Calculated properties

Q: What does PBEsol give for CdS (space group P63mc) (started as P63mc)?
A: The total energy with respect to the P3m1 structure is -0.84 meV atom⁻¹.

Task: estimate the PET-OMAD-S (machine-learned potential) result for rock-salt MgS.
Answer: total energy with respect to the P3m1 structure -76.80 meV atom⁻¹

Task: estimate the WC result for AuPbBi (space group #70) (remark: doubtful: it includes the strain energy of another functional's geometry).
Answer: total energy with respect to the P3m1 structure -31.21 meV atom⁻¹